Computed values

We ran derived from HSE06, and from the study of self-trapping (r²SCAN, with the carrier's self-interaction removed), with any spin-orbit correction on aluminum tetraoxycarbide [Cmc2_1] and found that its calculated separation of the self-trapped hole level from the CBM (any SOC correction included in the gap) is 3.31 eV.

When dicesium disulfide [Immm] is calculated with derived from HSE06, and from the study of self-trapping (r²SCAN+rVV10, with the carrier's self-interaction removed), with any spin-orbit correction, the calculated separation of the self-trapped hole level from the CBM (any SOC correction included in the gap) is 1.89 eV.

We ran derived from HSE06, and from the study of self-trapping (r²SCAN, with the carrier's self-interaction removed), with any spin-orbit correction on Mg2ZnO3 [Immm] and found that its calculated separation of the self-trapped hole level from the CBM (any SOC correction included in the gap) is 3.64 eV.

When tetragonal magnesium orthotitanate is calculated with derived from HSE06, and from the study of self-trapping (r²SCAN, with the carrier's self-interaction removed), with any spin-orbit correction, the calculated separation of the self-trapped hole level from the CBM (any SOC correction included in the gap) is 2.99 eV.

We ran derived from HSE06, and from the study of self-trapping (r²SCAN, with the carrier's self-interaction removed), with any spin-orbit correction on Ti3SnO7 (titanium tin oxide) [P2_1/m] and found that its calculated separation of the self-trapped hole level from the CBM (any SOC correction included in the gap) is 0.97 eV.

When Rb2SiS3 [C2/m] is calculated with derived from HSE06, and from the study of self-trapping (r²SCAN+rVV10, with the carrier's self-interaction removed), with any spin-orbit correction, the calculated separation of the self-trapped hole level from the CBM (any SOC correction included in the gap) is 2.68 eV.

When K2SnTe3 (potassium tin telluride) [P-1] is calculated with derived from HSE06, and from the study of self-trapping (r²SCAN, with the carrier's self-interaction removed), with any spin-orbit correction, the calculated separation of the self-trapped hole level from the CBM (any SOC correction included in the gap) is 0.59 eV.

When barium cyanate [R-3c] is calculated with derived from HSE06, and from the study of self-trapping (r²SCAN+rVV10, with the carrier's self-interaction removed), with any spin-orbit correction, the calculated separation of the self-trapped hole level from the CBM (any SOC correction included in the gap) is 3.88 eV.